At the PBE+D3(BJ) level, an isolated sheet of zirconium disulfide (180°-twisted bilayer with S directly above non-interfacial S) shows an electron affinity (EA) of 5.3 eV.
At the DFT-HSE06 level, an isolated sheet of WSeTe (180°-twisted bilayer, Te-on-Se stacking) (remark: doubtful) shows an electron affinity (EA) of 4.4 eV.
At the HSE06@PBE level, a sheet of Sb2SeTe2 (two layers, turned 180°, Se over a deeper Te) (remark: doubtful) shows an electron affinity (EA) of 3.8 eV.
At the DFT-HSE06 level, an isolated sheet of indium monosulfide (bilayer, 180° twist, S above a hollow site) shows an electron affinity (EA) of 4.3 eV.